Computed values

PBE gives a neutral vacancy on the Sb sublattice (V<sub>Sb</sub>) (next to 3 Al and 1 Ga) in GaAl<sub>2</sub>Sb<sub>3</sub> [P3m1] (24 atoms per supercell) (remark: doubtful) a net spin moment of the cell of 0.189 μB and a largest spin moment on one atom of 0.010 μB.

HSE03 predicts that Ge substituting for Al (Ge<sub>Al</sub>) in aluminum nitride [F-43m] (1 out of 27) (remark: doubtful) has a net spin moment of the cell of 0.000 μB and a largest spin moment on one atom of 0.000 μB.

PBE predicts that Te substituting for Br (Te<sub>Br</sub>) in vacancy-ordered double perovskite rubidium hexabromostannate [Fm-3m] (Te doping level: 4.17%) has a net spin moment of the cell of 1 μB and a largest spin moment on one atom of 0.337 μB.

PBEsol predicts that a neutral vacancy on the H sublattice (V<sub>H</sub>) (site 2 of 4) in γ-aluminium hydride (48 atoms per supercell) has a net spin moment of the cell of 1 μB and a largest spin moment on one atom of 0.085 μB.

HSE03 gives a neutral vacancy on the Co sublattice (V<sub>Co</sub>) (4-fold site) in Co<sub>3</sub>Al<sub>2</sub>GeO<sub>8</sub> [Imm2] (28 atoms per supercell) a net spin moment of the cell of 3 μB and a largest spin moment on one atom of 2.475 μB.

RPBE gives a neutral vacancy on the Cl sublattice (V<sub>Cl</sub>) (next to 2 Br, 4 Cl, 4 Cs and 4 Rb) in Cs<sub>3</sub>Rb<sub>3</sub>Cl<sub>3</sub>IBr<sub>2</sub> [Cmm2] (36 atoms per supercell) (remark: doubtful: the moment doesn't fit the electron count, so bands are partly filled on this k-mesh) a net spin moment of the cell of 0.833 μB and a largest spin moment on one atom of 0.095 μB.

HSE06 gives Ge substituting for Al in wurtzite AlAs [P63mc] (1 in 18) (remark: doubtful) a net spin moment of the cell of 1 μB.

PBEsol predicts that a neutral vacancy on the Ga sublattice (V<sub>Ga</sub>) in ScInGaN<sub>3</sub> [Imm2] (-2.4% biaxial strain in the (001) plane ({001} in the parent tetragonal cell), 30-atom supercell) has a net spin moment of the cell of 2.999 μB and a largest spin moment on one atom of 0.475 μB.

HSE06+D3(BJ) gives I substituting for Te (I<sub>Te</sub>) (site 2 of 3) in ordered Cd<sub>0.4</sub>Zn<sub>0.6</sub>Te [I-4m2] (I doping level: 20%) (remark: doubtful) a net spin moment of the cell of 0.023 μB and a largest spin moment on one atom of 0.009 μB.

PBEsol predicts that Ta substituting for Hf (4-fold site) in Hf3TiO8 [Fmm2] (1 in 6) has a net spin moment of the cell of 0.999 μB and a largest spin moment on one atom of 0.388 μB.

HSE06 gives a neutral interstitial Li atom (Li<sub>i</sub>) in silicon dioxide [P6<sub>3</sub>22] (36 atoms per supercell) (remark: doubtful) a net spin moment of the cell of 0.250 μB and a largest spin moment on one atom of 0.021 μB.

PBEsol gives Si substituting for As in Ag3AsS3 [R3c] (1 in 4) a net spin moment of the cell of 0.919 μB and a largest spin moment on one atom of 0.114 μB.

PBEsol predicts that a neutral vacancy on the N sublattice (V<sub>N</sub>) (next to 3 Si) in ordered Ge<sub>1.5</sub>Si<sub>1.5</sub>N<sub>4</sub> [P-6] (28 atoms per supercell) (remark: doubtful) has a net spin moment of the cell of 0.999 μB.

RPBE gives Br substituting for S (Br<sub>S</sub>) in HfSSe [P3m1] (1 out of 9) (remark: doubtful) a net spin moment of the cell of 0.409 μB and a largest spin moment on one atom of 0.052 μB.

LDA gives a neutral Mo vacancy in WMoSe4 [P-3m1] (36-atom cell) (remark: doubtful) a net spin moment of the cell of 0.002 μB.

PBE predicts that a neutral vacancy on the N sublattice (V<sub>N</sub>) (site 3 of 6) in InGa<sub>2</sub>N<sub>3</sub> [P3m1] (36 atoms per supercell) (remark: doubtful) has a net spin moment of the cell of 0.124 μB and a largest spin moment on one atom of 0.013 μB.